At the r2SCAN+rVV10 level, the reaction Hf(NEtMe)4 → HfC12H32N4(H)* (in which the surface's O-H bond parts, with what it took from the surface in brackets; Hf(NEtMe)4 = tetrakis(ethylmethylamido)hafnium) at a full inhibitor layer of bis(dimethylamino)dimethylsilane (bound by SiMe2(NMe2)2 + H* → SiC4H12N* + C2H7N; 1.7 per nm²) on a-HfO2 (6.7 OH/nm²) (simulation cell cross-section 1.19 nm²) (remark: not checked against measurements; one patch of a glass that a learned potential made) shows a transition-state energy relative to the separated reactants of -0.48 eV and a ΔETS, inhibited minus uninhibited surface, each at its best site of 1.13 eV.
At the rev-vdW-DF2//r2SCAN+rVV10 level, RuO4 adsorbed on dimerized Si(100)-(2×1) slab bearing one OH per dimer along one side of the row and one H per dimer along the other (simulation cell cross-section 1.18 nm²) (remark: not checked against measurements; a lower, reacted state exists; an electron probably moves on adsorption) shows an energy change on adsorption of the intact molecule (negative if bound) of -0.69 eV.
According to transition-state theory on r2SCAN+rVV10, the reaction Mo(CO)2(NO)* + H2 → MoH(CO)2(NO)* + H* (with that H on an atom that held the fragment) on methylated amorphous SiO2 (a model of SiOCH), with 2.8 Si-CH3 and 1.4 OH per nm², carrying the product of O-H* + Mo(MeCp)(CO)2(NO) → O-Mo(CO)2(NO)* + MeCpH (1.45 nm² cell, gas at 10 Pa) (remark: not checked against measurements; one patch of a glass that a learned potential made; the product can fall back, so it assumes a further step that takes 1 s; the slab may have a lower form; with estimated vibrations) has a log10 of net reaction events per site per second at 150 °C, disregarding competing reactions of -20.2, a log10 of net reaction events per site per second at 250 °C, disregarding competing reactions of -18.5, a log10 of net reaction events per site per second at 350 °C, disregarding competing reactions of -17.4 and a log10 of net reaction events per site per second at 450 °C, disregarding competing reactions of -16.6.
According to transition-state theory on rev-vdW-DF2//r2SCAN+rVV10, bis(ethylcyclopentadienyl)ruthenium adsorbed on pristine NiSi(010) in the Pnma setting, where b is the smallest lattice parameter (in-plane cell area 1.13 nm², pressure of the gas 10 Pa) (remark: not checked against measurements; crowded by its periodic images; the adsorbed molecule has a nearly broken bond; the slab has a lower form) has a log10 of the fractional coverage of physisorbed or chemisorbed intact molecules in equilibrium with the gas at 250 °C, not counting reactions of 0.0.
At the rev-vdW-DF2//r2SCAN+rVV10 level, the reaction [C2H5O]* + HfCl4 → Cl* + [C2H5O]HfCl3 at a full inhibitor layer of ethanol (bound by EtOH → C2H5O* + ½ H2; 7.8 per nm²), less one molecule per cell, on bare cubic-phase TaN(100) with a distortion (simulation cell cross-section 1.54 nm²) (remark: not checked against measurements; its electronic state is in doubt; the ideal slab's distortion is peculiar to this cell) shows a reaction energy including product desorption, relative to the separated reactants of -0.13 eV.
According to transition-state theory on rev-vdW-DF2//r2SCAN+rVV10, the reaction Ru(EtCp)(dmpd) → C14H19Ru* + H* (by C-H scission; Ru(EtCp)(dmpd) = (2,4-dimethylpentadienyl)(ethylcyclopentadienyl)ruthenium) at a full inhibitor layer of ethanol (bound by EtOH → C2H5O* + ½ H2; 5.7 per nm²), less one molecule per cell, on clean Ru(0001) (in-plane cell area 1.57 nm², pressure of the gas 10 Pa) (remark: not checked against measurements; the inhibitors move aside, over an unknown barrier; with estimated vibrations) has an Arrhenius activation energy referenced to the adsorbed state at 250 °C of 1.33 eV, a log10 of the forward rate constant from the adsorbed state (s⁻¹) at 250 °C of 1.2, a log kb (base 10, backward reaction, s⁻¹) at 250 °C of 4.8 and a log10 of the probability of reaction per gas-surface collision at 250 °C of -13.7.
At the transition-state theory on r2SCAN+rVV10 level, the reaction [C6H5N]H* + Mo(NtBu)2(NMe2)2 → [C6H5N]Mo(NtBu)2(NMe2)* + HNMe2 (Mo(NtBu)2(NMe2)2 = bis(tert-butylimido)bis(dimethylamido)molybdenum) at a full inhibitor layer of aniline (bound by aniline → C6H6N* + ½ H2; 2.7 per nm²), less one molecule per cell, on clean W(110) (in-plane cell area 1.48 nm², pressure of the gas 10 Pa) (remark: not checked against measurements; with estimated vibrations) shows an Arrhenius activation energy referenced to the adsorbed state at 250 °C of 0.63 eV, a log10 of the forward prefactor in s⁻¹ at 250 °C, with the adsorbed state as the initial state of 9.3, a log10 of the forward rate constant from the adsorbed state (s⁻¹) at 250 °C of 3.2, a log kb (base 10, backward reaction, s⁻¹) at 250 °C of 7.1 and a log10 of the probability of reaction per gas-surface collision at 250 °C of -5.6.
According to optB88-vdW//r2SCAN+rVV10, the reaction Mo(PhEt)(PhEt·H)* + H2 → MoH(PhEt)* + PhEt·H2 on amorphous Ta2O5 with 4.7 OH per nm², carrying the product of O-H* + Mo(PhEt)2 → O-Mo(PhEt)(PhEt·H)* (1.27 nm² cell) (remark: not checked against measurements; a lower path may exist; a structure isn't fully relaxed; includes a rearrangement of the surface; one patch of a glass that a learned potential made; the precursor's own reaction is doubtful; the reference surface isn't in its lowest form; the saddle may be that of another motion; the slab has a lower form; the surface rearranged as it relaxed) has a reaction barrier from the adsorbed state of 1.01 eV.
At the HSE06-D3(BJ)//r2SCAN+rVV10 level, the reaction Si-H* + RuCp2 → Si-Ru(C5H5)* + CpH (with further changes of bonds; RuCp2 = bis(cyclopentadienyl)ruthenium) on dimerized (100) face of Si0.5Ge0.5 (2×1 reconstruction, every dimer atom singly H-terminated) (simulation cell cross-section 1.22 nm²) (remark: not checked against measurements; one random arrangement of the alloy; the gaseous product is hardly bound there) shows an energy change of reaction from isolated reactants to adsorbed products of 0.91 eV.
According to transition-state theory on optB88-vdW//r2SCAN+rVV10, tricarbonyl(1,3-cyclohexadiene)ruthenium adsorbed on a full inhibitor layer of aniline (bound by aniline → C6H6N* + ½ H2; 5.4 per nm²), less one molecule per cell, on bare Cu(111) (1.48 nm² cell) (remark: not checked against measurements; with estimated vibrations) has a log10 of the first-order rate constant for molecular desorption in s⁻¹ at 150 °C of 11.5 and a log10 of the first-order rate constant for molecular desorption in s⁻¹ at 250 °C of 12.8.
At the HSE06-D3(BJ)//r2SCAN+rVV10 level, the reaction C6H6N* + H* → aniline at a full inhibitor layer of aniline (bound by aniline + OH* → C6H6N* + H2O; 3.3 per nm²) on hydroxylated hexagonal La2O3(0001) (10.0 OH/nm²) (simulation cell cross-section 1.20 nm²) (remark: r2SCAN+rVV10 missed its lab check on layers' densities and losses; other bonds change too; the slab has a lower form; the surface has many forms, and lower ones may exist) shows a ΔE_rxn to the separated products of 1.60 eV and a product desorption energy of 1.14 eV.
According to transition-state theory on optB88-vdW//r2SCAN+rVV10, the reaction Cu(dmap)2 → Cu(dmap)* + dmap* (Cu(dmap)2 = bis(1-dimethylamino-2-propoxo)copper) at a full inhibitor layer of aniline (bound by aniline → C6H6N* + ½ H2; 4.5 per nm²) on bare TiN(100) surface (in-plane cell area 1.78 nm², pressure of the gas 10 Pa) (remark: not checked against measurements; a surface atom is drawn up, over an unknown barrier; from a constrained structure, not a true saddle; its electronic state is in doubt; the final products' energy is unknown; with estimated vibrations) has a log10 of net reaction events per site per second at 150 °C, disregarding competing reactions of -47.8, a log10 of net reaction events per site per second at 250 °C, disregarding competing reactions of -39.3 and a log10 of net reaction events per site per second at 350 °C, disregarding competing reactions of -33.4.
At the transition-state theory on optB88-vdW//r2SCAN+rVV10 level, MoCl5 adsorbed on a full inhibitor layer of butanethiol (bound by BuSH → C4H9S* + ½ H2; 5.4 per nm²), less one molecule per cell, on clean Pt(111) (in-plane cell area 1.67 nm², pressure of the gas 10 Pa) (remark: not checked against measurements; the inhibitors move aside, over an unknown barrier; with estimated vibrations) shows a log10 of the fractional coverage of physisorbed or chemisorbed intact molecules in equilibrium with the gas at 400 °C, not counting reactions of -3.5.
According to r2SCAN+rVV10, the reaction Mo(C6H6)2 → Mo(C6H6)* + C6H6 on a-TiO2 (4.1 OH/nm²) (simulation cell cross-section 1.46 nm²) (remark: not checked against measurements; one patch of a glass that a learned potential made) has a product desorption energy of 0.65 eV.
According to transition-state theory on HSE06-D3(BJ)//r2SCAN+rVV10, H2 adsorbed on amorphous Si3N4 with 4.3 NH2 and 4.3 NH per nm², carrying the product of N-H* + MoO2(acac)2 → N-MoO2(acac)* + Hacac (2.33 nm² cell) (remark: not checked against measurements; one patch of a glass that a learned potential made; the precursor's own reaction is doubtful; the reference surface relaxed to a lower form; the slab has a lower form) has a log10 of the first-order rate constant for molecular desorption in s⁻¹ at 150 °C of 12.5, a log10 of the first-order rate constant for molecular desorption in s⁻¹ at 250 °C of 12.5, a log10 of the first-order rate constant for molecular desorption in s⁻¹ at 350 °C of 12.5 and a log10 of the first-order rate constant for molecular desorption in s⁻¹ at 450 °C of 12.4.
At the transition-state theory on rev-vdW-DF2//r2SCAN+rVV10 level, the reaction [C2H5O]* + Ru(tmm)(CO)3 → [C2H5O]Ru(tmm)(CO)2* + CO (Ru(tmm)(CO)3 = tricarbonyl(trimethylenemethane)ruthenium) at a full inhibitor layer of ethanol (bound by EtOH + OH* → C2H5O* + H2O; 5.7 per nm²) on wurtzite CoO(0001) with 5.7 bridging OH per nm² (a model of cobalt's native oxide) (1.40 nm² cell, gas at 10 Pa) (remark: not checked against measurements; from a constrained structure, not a true saddle; this method nearly closes the oxide's gap; with estimated vibrations) shows an Arrhenius activation energy referenced to the adsorbed state at 250 °C of 4.55 eV, a log10 of the forward rate constant from the adsorbed state (s⁻¹) at 250 °C of -30.8 and a log10 of the probability of reaction per gas-surface collision at 250 °C of -46.5.
According to transition-state theory on rev-vdW-DF2//r2SCAN+rVV10, the reaction Ru(tmm)(CO)3 → Ru(CO)3* + tmm* (Ru(tmm)(CO)3 = tricarbonyl(trimethylenemethane)ruthenium) on Mo(110) with a (2×1) overlayer of 0.5 ML O in threefold hollow sites (in-plane cell area 1.12 nm², pressure of the gas 10 Pa) (remark: this method missed its lab check on sticking probabilities; a lower, reacted state exists; crowded by its periodic images; the product can fall back, so it assumes a further step that takes 1 s; with estimated vibrations) has a log10 of net reaction events per site per second at 150 °C, disregarding competing reactions of -5.8, a log10 of net reaction events per site per second at 250 °C, disregarding competing reactions of -7.7, a log10 of net reaction events per site per second at 350 °C, disregarding competing reactions of -8.9 and a log10 of net reaction events per site per second at 450 °C, disregarding competing reactions of -9.7.
According to transition-state theory on r2SCAN+rVV10, the reaction [C4H7O]* + MoO2Cl2 → Cl* + [C4H7O]MoO2Cl* at a full inhibitor layer of butanal (bound by butanal → C4H7O* + ½ H2; 6.1 per nm²), less one molecule per cell, on clean Co(0001) (in-plane cell area 1.47 nm², pressure of the gas 10 Pa) (remark: not checked against measurements; from a constrained structure, not a true saddle; the product can fall back, so it assumes a further step that takes 1 s; the reference layer relaxed to a lower form; the top may be a constrained point on the way into the layer; with estimated vibrations) has a log10 of net reaction events per site per second at 250 °C, disregarding competing reactions of -3.2, a log10 of net reaction events per site per second at 400 °C, disregarding competing reactions of -5.5 and a log10 of net reaction events per site per second at 550 °C, disregarding competing reactions of -6.9.
According to rev-vdW-DF2//r2SCAN+rVV10, the reaction O-H* + Mo(PhEt)2 → O-Mo(PhEt)(PhEt·H)* (Mo(PhEt)2 = bis(ethylbenzene)molybdenum) on amorphous WO3, OH coverage 4.1 nm⁻² (native WOx model) (simulation cell cross-section 1.46 nm²) (remark: r2SCAN+rVV10 missed its lab check on barriers; a lower path may exist; a spin crossing wasn't calculated; an electron probably moves on adsorption; one patch of a glass that a learned potential made; the adsorbed molecule is an ion; the path was followed in a higher electronic state) has a reaction barrier from the adsorbed state of 1.07 eV.
At the transition-state theory on r2SCAN+rVV10 level, tricarbonyl(2,3-dimethylbutadiene)ruthenium adsorbed on amorphous Al2O3 with 7.2 F per nm² (1.11 nm² cell) (remark: not checked against measurements; one patch of a glass that a learned potential made; the slab has a lower form) shows an activation energy of non-dissociative desorption at 250 °C (Arrhenius) of 1.11 eV, a lg(A/s⁻¹) for desorption of the undissociated molecule, T = 250 °C of 18.6, a log10 of the first-order rate constant for molecular desorption in s⁻¹ at 150 °C of 5.3, a log10 of the first-order rate constant for molecular desorption in s⁻¹ at 250 °C of 7.9, a log10 of the first-order rate constant for molecular desorption in s⁻¹ at 350 °C of 9.6 and a log10 of the first-order rate constant for molecular desorption in s⁻¹ at 450 °C of 10.8.